Calculated properties

rev-vdW-DF2 gives HCOOH* → HCOO* + H* on Ru(0001) (remark: this method missed its lab check) an activation barrier relative to the adsorbed reactant of 0.31 eV and a TS energy vs. gas-phase reactant of -0.53 eV.
optB88-vdW//rev-vdW-DF2 gives HCOOH(ads) → HCO(ads) + OH(ads) on F-covered Mo(110), initial F coverage 7.1 atoms nm⁻² (surface cell area 1.12 nm²) (remark: the same calculation in rev-vdW-DF2 missed its lab check on clean surfaces' barriers; the layer rearranges into a higher form than its reference, and a lower one may exist; the barrier may be too high, as the path starts above the reactants' lowest state) an activation barrier relative to the adsorbed reactant of 0.44 eV and a reverse activation barrier from the separately adsorbed products of 1.57 eV.